Calculated properties

Within HSE06, RbGaAsH (P3m1, trigonal) is found to have a computed minimum direct band gap of 1.731 eV.
HgZn₇S₆Se₂ (P3m1, trigonal) was studied in PET-OMAD-S (machine-learned potential), where its C44 equals 25.06 GPa, its Poisson's ratio from the Hill-averaged bulk and shear moduli equals 0.317, its longitudinal acoustic velocity (polycrystalline average) equals 4.633 km/s, its isotropic aggregate VS equals 2.399 km/s and its Debye temperature derived from elastic moduli equals 291.2 K.
HfNbSn₂S₄Se₄ (P-1, triclinic) was studied in r2SCAN+D3(BJ), where its avg. distance from Nb to its 6 NNs equals 2.565 Å.
ScRh₂PtB (P4/mmm, tetragonal) was studied in LDA, where its electronic density of states near the Fermi level (within about 0.2 eV) equals 0.054 states/eV per atom.
Within PBEsol, Y₆CoO₁₂ (R-3, rhombohedral) is found to have an enthalpy of formation of -2.97 eV atom⁻¹.
Within MS-B86bl, ZrTaB₄ (Immm, orthorhombic) is found to have an electronic density of states near the Fermi level (within about 0.2 eV) of 0.234 states/eV per atom.
MoMn₂Al (Fm-3m, cubic) (-3% biaxial strain in the (001) plane) was studied in r2SCAN (remark: doubtful), where its electronic density of states near the Fermi level (within about 0.2 eV) equals 0.445 states/eV per atom, its average Fermi velocity equals 3.273 10⁵ m/s, its spin polarization near EF equals -11.36 %, its max. atomic spin moment ms equals 3.403 μ_B, its E_strained − E_unstrained equals 11.38 meV/atom and its ⟨σ∥⟩ (tension positive) equals -3.965 GPa.
Ca₃Cd₂Cu₂As₄ (P-3m1, trigonal) (-1.5% biaxial strain in the (11-20) plane) was studied in r2SCAN, where its a-axis length equals 4.224 Å, its c-axis lattice parameter equals 14.92 Å, its theoretical density equals 5.498 g/cc, its average nearest-neighbor distance ⟨dNN⟩ equals 2.664 Å, its minimum first-shell coordination distance d_min of Cd equals 2.638 Å and its first-shell Cd bond distance (max.) equals 3.103 Å.
ScInN₂ (R-3m, rhombohedral) was studied in PBEsol, where its computed minimum direct band gap equals 2.526 eV.
Within r2SCAN, HfZr₄Ag (P4/mmm, tetragonal) is found to have a computed Eg of 0.00 eV.
HgGa₄Sb₄Te (R3m, rhombohedral) was studied in r2SCAN (remark: doubtful: the gap is so narrow that the bands may be crossed or inverted), where its computed minimum direct band gap equals 0.122 eV.
Within HSE06, chalcopyrite CuAlS₂ (-1.5% biaxial strain in the (110) plane) is found to have a computed minimum direct band gap of 3.091 eV, an E_strained − E_unstrained of 4.044 meV/atom and a ⟨σ∥⟩ (tension positive) of -2.325 GPa. Experimentally, unstrained CuAlS2 (chalcopyrite, I-42d) has a band gap of 3.35 eV.
KBa₂BiO₅ (Immm, orthorhombic) (-1% biaxial strain in the (010) plane) was studied in HSE06, where its computed minimum direct band gap equals 3.060 eV.
Hf₂ZnGa (Fm-3m, cubic) was studied in PET-MAD-S 1.6 (machine-learned potential) (remark: doubtful: the cell is unstable against strain in DFT), where its C11 equals 109.5 GPa, its C12 equals 117.8 GPa and its C44 equals 62.25 GPa.
TaPt₃ (Pm-3m, cubic) was studied in r2SCAN, where its electronic density of states near the Fermi level (within about 0.2 eV) equals 1.218 states/eV per atom, its average Fermi velocity equals 2.633 10⁵ m/s, its unscreened plasma energy averaged over polarisation directions equals 4.345 eV and its ρ × λ (directional average) equals 8.345 10⁻¹⁶ Ω m².
Within HISS, MoPtAl₂ (P4/mmm, tetragonal) (on the lattice of MoCuAl2) (remark: doubtful: differences from other cells or methods may come from unequal k-meshes, smearings or other settings; without LO-TO splitting) is found to have a highest-frequency Γ mode without LO–TO splitting of 386 cm-1.
Within PBEsol, LaAg₄Zn₂ (I4/mmm, tetragonal) (on the lattice of LaAg4Al2) is found to have an e-ph resistivity at 300 K (I ∥ ab) of 23.43 uOhm cm, a ρph(300 K) along c of 19.67 uOhm cm, a λe-ph of 0.467 and a mean free path of electrons at 300 K of 6.420 nm.
Within HISS, TaW₄ (R-3m, rhombohedral) (+1% biaxial strain in the (11-20) plane) is found to have a computed Eg of 0.00 eV.
Within PET-OMat-S (machine-learned potential), TlMgInCl6 (P312) is found to have an enthalpy of formation of -1.55 eV atom⁻¹.
ZnIn₃AsTe₄ (P1, triclinic) was studied in PBEsol, where its volume equals 31.7 Å3/atom.
In₂AlP₂As (I-4m2, tetragonal) was studied in GFN1-xTB (tight binding), where its K0 equals 66 GPa.
Within TASK, AlGa₂PO₇ (Cm, monoclinic) is found to have a computed minimum direct band gap of 6.277 eV.
Within PET-OMat-S (machine-learned potential), V₄GaSiN₂ (P-6m2, hexagonal) is found to have a lowest Γ-point phonon frequency excluding acoustic modes (imaginary reported as negative) of 108.1 cm-1.
Within GFN1-xTB (tight binding), SnSi₃ (Cm, monoclinic) is found to have a volume of 24.1 Å3/atom.